* tetragonal BaTiO3(210) (distorted by relaxation)/hexagonal Ru(10-10): r2SCAN+rVV10 (remark: an idealized interface; this method failed its lab check) ion-clamped inverse interfacial capacitance C_i⁻¹ -0.6 m²/F, ΔEOT (frozen ions) -0.2 angstrom
* cubic SrTiO3(110) (distorted by relaxation)/rutile RuO2(100): r2SCAN+rVV10 (remark: an idealized interface; this method failed its lab check) ion-clamped inverse interfacial capacitance C_i⁻¹ 1.4 m²/F, ΔEOT (frozen ions) 0.5 angstrom
* orthorhombic SrZrO3(101)/fcc Pd(100): r2SCAN+rVV10 (remark: an idealized interface; this method failed its lab check) ion-clamped inverse interfacial capacitance C_i⁻¹ -1.4 m²/F, ΔEOT (frozen ions) -0.5 angstrom
* orthorhombic AlGaN2(010)/α-W(100): r2SCAN+rVV10 (remark: an idealized interface; this method failed its lab check) ion-clamped inverse interfacial capacitance C_i⁻¹ -0.7 m²/F, ΔEOT (frozen ions) -0.2 angstrom
* amorphous SiO2 on Si(111), slab 2 of 3: r2SCAN+rVV10 (remark: an idealized interface; not checked against measurements) ion-clamped inverse interfacial capacitance C_i⁻¹ 4.6 m²/F, ΔEOT (frozen ions) 1.6 angstrom
* trigonal Mg(OH)2(0001)/cubic RuAl(110): r2SCAN+rVV10 (remark: an idealized interface; this method failed its lab check) ion-clamped inverse interfacial capacitance C_i⁻¹ 0.6 m²/F, ΔEOT (frozen ions) 0.2 angstrom
* zircon-type HfSiO4(101)/bcc Mo(110): r2SCAN+rVV10 (remark: an idealized interface; this method failed its lab check) ion-clamped inverse interfacial capacitance C_i⁻¹ -0.4 m²/F, ΔEOT (frozen ions) -0.1 angstrom
* orthorhombic YF3(101)/cubic NiAl(111): r2SCAN+rVV10 (remark: an idealized interface; this method failed its lab check) ion-clamped inverse interfacial capacitance C_i⁻¹ 0.7 m²/F, ΔEOT (frozen ions) 0.2 angstrom
* cubic ZnGa2O4(100)/cubic RuAl(100): r2SCAN+rVV10 (remark: an idealized interface; this method failed its lab check) ion-clamped inverse interfacial capacitance C_i⁻¹ -0.9 m²/F, ΔEOT (frozen ions) -0.3 angstrom
* tetragonal LaOBr(001)/tetragonal TiAl(110): r2SCAN+rVV10 (remark: an idealized interface; this method failed its lab check) ion-clamped inverse interfacial capacitance C_i⁻¹ -0.8 m²/F, ΔEOT (frozen ions) -0.3 angstrom
* epitaxial BaTiO3/Si(001), with 6 added O atoms: r2SCAN+rVV10 (remark: carriers leaked into the film; an idealized interface; not checked against measurements) ion-clamped inverse interfacial capacitance C_i⁻¹ 14.7 m²/F, ΔEOT (frozen ions) 5.1 angstrom
* C2/c Y2SiO5(11-1) on Im-3m Mo(110): r2SCAN+rVV10 (remark: an idealized interface; this method failed its lab check) ion-clamped inverse interfacial capacitance C_i⁻¹ -0.5 m²/F, ΔEOT (frozen ions) -0.2 angstrom
* tetragonal ZrO2(001)/tetragonal TiAl(110): r2SCAN+rVV10 (remark: an idealized interface; this method failed its lab check) ion-clamped inverse interfacial capacitance C_i⁻¹ -2.7 m²/F, ΔEOT (frozen ions) -0.9 angstrom
* triclinic HfZrO4(001)/cubic TaC(100): r2SCAN+rVV10 (remark: an idealized interface; this method failed its lab check) ion-clamped inverse interfacial capacitance C_i⁻¹ -0.2 m²/F, ΔEOT (frozen ions) -0.1 angstrom
* ferroelectric orthorhombic ZrO2(100)/fcc Ni(100): r2SCAN+rVV10 (remark: an idealized interface; this method failed its lab check) ion-clamped inverse interfacial capacitance C_i⁻¹ -0.3 m²/F, ΔEOT (frozen ions) -0.1 angstrom
* cubic CaF2(111)/hexagonal Ti(0001): r2SCAN+rVV10 (remark: an idealized interface; this method failed its lab check) ion-clamped inverse interfacial capacitance C_i⁻¹ -2.5 m²/F, ΔEOT (frozen ions) -0.9 angstrom
* X1-La2SiO5(010)/α-W(100): r2SCAN+rVV10 (remark: an idealized interface; this method failed its lab check) ion-clamped inverse interfacial capacitance C_i⁻¹ -3.0 m²/F, ΔEOT (frozen ions) -1.1 angstrom
* tetragonal MgF2(110)/tetragonal TiAl(001): r2SCAN+rVV10 (remark: an idealized interface; this method failed its lab check) ion-clamped inverse interfacial capacitance C_i⁻¹ -1.3 m²/F, ΔEOT (frozen ions) -0.4 angstrom
* triclinic HfZrO4(101)/tetragonal TiAl(001), which rearranged: r2SCAN+rVV10 (remark: an idealized interface; this method failed its lab check) ion-clamped inverse interfacial capacitance C_i⁻¹ -3.2 m²/F, ΔEOT (frozen ions) -1.1 angstrom
* zircon-type HfSiO4(110)/cubic TaN(100): r2SCAN+rVV10 (remark: an idealized interface; this method failed its lab check) ion-clamped inverse interfacial capacitance C_i⁻¹ -1.6 m²/F, ΔEOT (frozen ions) -0.6 angstrom
* trigonal SiO2(01-11)/α-Ta(100): r2SCAN+rVV10 (remark: carriers leaked into the film; an idealized interface; this method failed its lab check) ion-clamped inverse interfacial capacitance C_i⁻¹ -1.3 m²/F, ΔEOT (frozen ions) -0.5 angstrom
* ferroelectric orthorhombic ZrO2(100)/cubic TaC(100): r2SCAN+rVV10 (remark: an idealized interface; this method failed its lab check) ion-clamped inverse interfacial capacitance C_i⁻¹ -0.5 m²/F, ΔEOT (frozen ions) -0.2 angstrom
* SiO2(101) [P4_12_12]/single-layer SnS2, which rearranged: r2SCAN+rVV10 (remark: an idealized interface; this method failed its lab check) ion-clamped inverse interfacial capacitance C_i⁻¹ 3.2 m²/F, ΔEOT (frozen ions) 1.1 angstrom
* cubic Y2O3(110)/bcc Mo(110): r2SCAN+rVV10 (remark: an idealized interface; this method failed its lab check) ion-clamped inverse interfacial capacitance C_i⁻¹ -0.1 m²/F, ΔEOT (frozen ions) 0.0 angstrom
* zircon-type ZrSiO4(100)/cubic TaC(100): r2SCAN+rVV10 (remark: an idealized interface; this method failed its lab check) ion-clamped inverse interfacial capacitance C_i⁻¹ -2.8 m²/F, ΔEOT (frozen ions) -1.0 angstrom
* tetragonal LaOF(100)/fcc Ni(110): r2SCAN+rVV10 (remark: an idealized interface; this method failed its lab check) ion-clamped inverse interfacial capacitance C_i⁻¹ -0.2 m²/F, ΔEOT (frozen ions) -0.1 angstrom
* C2/m Al2O3(100) on Fm-3m Al(100): r2SCAN+rVV10 (remark: an idealized interface; this method failed its lab check) ion-clamped inverse interfacial capacitance C_i⁻¹ 4.9 m²/F, ΔEOT (frozen ions) 1.7 angstrom
* orthorhombic Si2N2O(010)/hexagonal Co(10-11): r2SCAN+rVV10 (remark: an idealized interface; this method failed its lab check) ion-clamped inverse interfacial capacitance C_i⁻¹ -2.5 m²/F, ΔEOT (frozen ions) -0.9 angstrom
* cubic BaF2(111)/fcc Au(111): r2SCAN+rVV10 (remark: an idealized interface; this method failed its lab check) ion-clamped inverse interfacial capacitance C_i⁻¹ 1.9 m²/F, ΔEOT (frozen ions) 0.7 angstrom
* zircon-type HfSiO4(101)/phosphorene: r2SCAN+rVV10 (remark: an idealized interface; this method failed its lab check) ion-clamped inverse interfacial capacitance C_i⁻¹ 2.9 m²/F, ΔEOT (frozen ions) 1.0 angstrom
* SiO2(100) [P4_12_12]/cubic FeCo(110): r2SCAN+rVV10 (remark: an idealized interface; this method failed its lab check) ion-clamped inverse interfacial capacitance C_i⁻¹ -1.6 m²/F, ΔEOT (frozen ions) -0.6 angstrom
* cubic BaF2(111)/fcc Ni(111): r2SCAN+rVV10 (remark: an idealized interface; this method failed its lab check) ion-clamped inverse interfacial capacitance C_i⁻¹ -1.5 m²/F, ΔEOT (frozen ions) -0.5 angstrom